MgHf2Sn (space group P4/mmm, no. 123) was studied in PBEsol, where its electronic density of states near the Fermi level (within about 0.2 eV) equals 0.777 states/eV per atom, its mean Fermi speed equals 4.359 10⁵ m/s, its G_H equals 52.86 GPa, its modulus of elasticity (Hill average) equals 134.4 GPa, its elastic modulus C11 equals 140.7 GPa and its elastic modulus C12 equals 82.39 GPa. CaMgPt2Al (space group I-4m2, no. 119) was studied in LDA, where its electronic density of states near the Fermi level (within about 0.2 eV) equals 0.400 states/eV per atom. Within WC, TaNiCo4 (space group F-43m, no. 216) is found to have an electronic density of states near the Fermi level (within about 0.2 eV) of 1.745 states/eV per atom, a DOS spin polarization near E_F of -66.27 % and a maximum spin magnetic moment on a single atom of 1.054 Bohr magnetons. TiGe (space group P4/mmm) was studied in rev-vdW-DF2, where its electronic density of states near the Fermi level (within about 0.2 eV) equals 0.822 states/eV per atom. Within PBEsol, Ru2NiAl3 (space group Cmmm, no. 65) is found to have an electronic density of states near the Fermi level (within about 0.2 eV) of 0.268 states/eV per atom, a directionally averaged bare plasma frequency of 4.846 eV and a direction-averaged resistivity scaling figure of merit (ρ_0λ) of 15.11 10⁻¹⁶ Ω m². CaGaN (space group P4/mmm, no. 123) was studied in r²SCAN-L, where its electronic density of states near the Fermi level (within about 0.2 eV) equals 0.305 states/eV per atom and its mean Fermi speed equals 6.809 10⁵ m/s. Within HSE06, Ge3Sn (space group R3m, no. 160) is found to have an electronic density of states near the Fermi level (within about 0.2 eV) of 0.018 states/eV per atom. A15 Fe was studied in mTASK, where its electronic density of states near the Fermi level (within about 0.2 eV) equals 0.705 states/eV per atom, its DOS spin polarization near E_F equals -67.39 % and its maximum spin magnetic moment on a single atom equals 2.912 Bohr magnetons. In experiments on Fe (γ (fcc)), the ordered moment is 0.7 μB (for Fe, precipitates in fcc copper, 1.5-4.6 K, neutron diffraction). Within HSE12, Ta3Ag (space group Pm-3n, no. 223) is found to have an electronic density of states near the Fermi level (within about 0.2 eV) of 1.096 states/eV per atom. Within mBEEF, CaMgAl4 (space group F-43m, no. 216) is found to have an electronic density of states near the Fermi level (within about 0.2 eV) of 0.413 states/eV per atom. HfTiMoAg (space group P4mm, no. 99) was studied in TM, where its electronic density of states near the Fermi level (within about 0.2 eV) equals 0.817 states/eV per atom and its mean Fermi speed equals 3.700 10⁵ m/s. Within PBEsol, Sr2Pt2Cd (space group Immm) is found to have an electronic density of states near the Fermi level (within about 0.2 eV) of 0.439 states/eV per atom, a directionally averaged bare plasma frequency of 4.598 eV and a direction-averaged resistivity scaling figure of merit (ρ_0λ) of 15.90 10⁻¹⁶ Ω m². Within HSE12, Ag7P (space group Fm-3m, no. 225) (remark: doubtful) is found to have an electronic density of states near the Fermi level (within about 0.2 eV) of 0.191 states/eV per atom. Within LDA (VWN), ScZrTi2Bi2 (space group I4mm, no. 107) is found to have an electronic density of states near the Fermi level (within about 0.2 eV) of 0.886 states/eV per atom. Within WC, ScPd2Ag (space group P4/mmm) is found to have an electronic density of states near the Fermi level (within about 0.2 eV) of 0.398 states/eV per atom and a mean Fermi speed of 2.323 10⁵ m/s. Within optPBE-vdW, Sc4Zn3Mg (space group R-3m, no. 166) (on the lattice of Sc4Zn3Al) is found to have an electronic density of states near the Fermi level (within about 0.2 eV) of 0.996 states/eV per atom.